Computed values

When the Cd2PbSe3 (010) surface [C2/c] (film thickness 18.5 Å) is calculated with r²SCAN+rVV10, the electron affinity is 4.11 eV.
When the CdBaAsF (100) surface [P4/nmm] (film thickness 6.6 Å) is calculated with DFT (LDA) (remark: doubtful: it includes the strain energy of another functional's geometry), the surface energy is 0.79 J/m².